Computed values

| Compound | Symmetry | System | Functional | Surface energy per unit area [J m-2] |
|---|---|---|---|---|
| Mo$_{8}$Ga$_{41}$ | R$\bar{3}$ | (2$\bar{1}$$\bar{1}$3) face | r2SCAN | 0.95 |